DFT results

Within PBEsol, Co2 In2 Ni1 in R3m is found to have a volume of 14.2 Å³/atom.
wurtzite AlN in P63mc (+3% shear strain between [1-100] and [11-20]) was studied in HSE06, where its computed smallest direct gap equals 5.614 eV. When unstrained AlN (P63mc) is measured, the band gap is 6.23 eV (300 K).
Cs1 F5 Rb1 Sb1 in Amm2 (-0.8% biaxial strain in the (100) plane) was studied in PBEsol (remark: without LO-TO splitting), where its highest zone-center phonon equals 522 cm-1.
Within HSE06, As2 Ca1 Rh1 Ru1 in I-4m2 is found to have a density of states within about 0.2 eV of the Fermi level of 0.257 states/eV per atom, a shear modulus (Hill average) of 63.11 GPa, a Young's modulus (Hill average) of 158.7 GPa, an elastic constant C11 of 230.8 GPa, an elastic constant C12 of 96.41 GPa and an elastic constant C13 of 67.13 GPa.